Simulation summary

Compound	Space group	Method	Result
Mg3TaPt12	No. 123	r2SCAN	ε′(633 nm) -0.34; imaginary part of the dielectric function at 633 nm 42
Li2AtBr	No. 156	r²SCAN+rVV10	formation enthalpy -1.41 eV/atom
calcium diselenite	No. 61	r2SCAN	energy offset between the first and second valence bands 0.00 eV
PtAuZn2	No. 139	r2SCAN	resistivity × MFP, worst axis 11.5 ×10⁻¹⁶ Ω m²
KOsONCl5	P21/m	r²SCAN+rVV10	mean Bader charge on potassium atoms 0.88 e; mean Bader charge on osmium atoms 1.74 e; mean Bader charge on oxygen atoms -0.32 e; mean Bader charge on nitrogen atoms 0.19 e; mean Bader charge on chlorine atoms -0.50 e
Ni2Rh4Cu3	No. 12	r2SCAN	distance between the nearest nickel and rhodium atoms 2.50 angstrom; distance between the nearest nickel and copper atoms 2.56 angstrom; distance between the nearest rhodium and copper atoms 2.56 angstrom
Y2VO4(PO4)	No. 119	r2SCAN	energy offset between the first and second valence bands 0.11 eV
CdGaBr5	No. 15	r²SCAN+SOC	VB spin splitting 0.00 meV; k-linear spin-splitting coefficient of the valence band 0.00 eV Å; spin-orbit-induced spin splitting in the conduction band 0.00 meV; conduction band spin splitting parameter α_c 0.00 eV Å